cubic nickel monoaluminide (Pm3̄m), antisite Ni on the Al sublattice (NiAl); PBEsol + defect scattering theory (remark: not checked against measurements); Δρ0/c in the dilute limit 3.58 μΩ cm per at.%
amorphous In-Ga oxide (In:Ga = 3:1), O atom (neighbours In at 2.03 Å (which has 6 O), In at 2.06 Å (4 O), In at 2.39 Å (6 O), In at 2.42 Å (6 O); 2.51 Å from the defect) at an O vacancy holding two H (charge 0; as two H on metals; the missing O was bonded to 3 In; nearest metals In at 1.9 Å, In at 2.1 Å, In at 2.1 Å, In at 3.7 Å and In at 3.7 Å); r²SCAN (remark: such values missed their lab check; a learned potential made the glass); ¹⁷O quadrupole coupling constant (C_Q) 2.84 MHz; EFG tensor asymmetry 0.84
electron-impact ion-pair formation from gas-phase RhF₂Cl giving RhFCl⁺ and F⁻; B2GP-PLYP-D3(BJ)//ωB97X-D3(BJ) (remark: not checked against measurements; a ground state's spin is unsure); reaction threshold energy from thermochemistry at 0 K 9.96 eV
reactant complex (RC) for the ligand-exchange reaction Rh(CH₂CHCH₂)(CO)₂ + BH₃ → RhH(CO)₂ + BH₂CH₂CHCH₂ in the gas phase, singlet state; ωB97X-D3(BJ); Rh–C distance (bond broken in the reaction) 2.16 Å; Mayer bond order of the Rh–C bond broken in the reaction 1.64; B–H distance (bond broken in the reaction) 1.21 Å; Mayer bond order of the B–H bond broken in the reaction 0.95; r(Rh–H) for the bond made in the reaction 2.81 Å; bond order (Mayer) of the Rh–H bond formed on going from reactants to products 0.02